{"compound": "K3 O7 Si2 Y1", "space_group": "P63/mmc", "method": "DFT-r2SCAN", "remark": "has imaginary modes; without LO-TO splitting", "ω_max(Γ) [cm-1]": 1107}
{"compound": "feldspar-type SrGa2Si2O8", "method": "DFT-r2SCAN", "remark": "without LO-TO splitting", "ω_max(Γ) [cm-1]": 1080}